compound  symmetry  system  expt.  method  result
RuCu  No. 123  -  -  GGA-PBEsol  ΔE_f 0.40 eV atom⁻¹
ordered CdS0.75Se0.25  No. 215  +1% [110] uniaxial strain  -  HSE06@PBE  calculated band gap E_g 1.66 eV
TiO2  No. 62  -  TiO2 (rutile, P42/mnm): static permittivity = 100 (298 K)  GGA-PBEsol  total (electronic + ionic) dielectric constant 13.1
KLaSi4  No. 47  -  -  GGA-PBEsol  D_calc 3.295 g/cm3; avg. NN distance r_NN 2.660 Å; unit cell dimension a 3.916 Å; cell length b 4.411 Å; length of lattice vector c 8.471 Å; average distance from the K site to its 16 nearest neighbors 3.711 Å